According to GGA-PBEsol, monoclinic K$_{5}$RbAu$_{2}$Br$_{4}$ in C2, #5 has a formation energy of -1.24 eV/atom. At the GGA-PBEsol level, orthorhombic Sc$_{3}$Ni$_{4}$Ge$_{2}$Si$_{2}$ in Immm, #71 shows a formation energy of -0.90 eV/atom. According to r2SCAN+rVV10, a two-dimensional crystal of monoclinic WMoSSe$_{3}$ in P2/m, #10 (1 monolayer) (remark: doubtful: it includes the strain energy of another functional's geometry) has a formation energy of -0.69 eV/atom. According to SCAN, monoclinic Cs$_{2}$KRbTe$_{4}$Se$_{2}$ in Cm, #8 (remark: doubtful: it includes the strain energy of another functional's geometry) has a formation energy of -0.84 eV/atom. At the MACE-MPA-0 (machine-learned potential) level, ScAgSnS3 in Cmcm shows a formation energy of -0.93 eV/atom. At the SevenNet-l3i5 (machine-learned potential) level, Sc6TeSe in Amm2 shows a formation energy of -0.72 eV/atom. According to optB88-vdW, monoclinic Ba$_{2}$Mg$_{6}$In in C2/m, #12 (remark: doubtful: it includes the strain energy of another functional's geometry) has a formation energy of -0.17 eV/atom. According to rVV10, a two-dimensional crystal of trigonal TaNbAgS$_{4}$ in P3m1, #156 (1 monolayer) has a formation energy of -0.94 eV/atom. At the r²SCAN level, tetragonal BaAgGaGe$_{2}$ in I$\bar{4}$m2, #119 shows a formation energy of -0.39 eV/atom. According to r2SCAN+D3(BJ)-ATM, a sheet of ScPoBr in Pmmn (1 layer) has a formation energy of -1.52 eV/atom. According to WC, tetragonal Ta$_{3}$NbRu$_{4}$ in P4/mmm, #123 (remark: doubtful: it includes the strain energy of another functional's geometry) has a formation energy of -0.28 eV/atom. According to r2SCAN+D3(BJ), monoclinic Sb$_{2}$Ga$_{2}$STe$_{3}$Se$_{2}$ in Cm, #8 has a formation energy of -0.27 eV/atom.